Simulation summary

Task: estimate the mBEEF result for AlPOTe2Se (P1).
Answer: average electron effective mass 0.99 m_e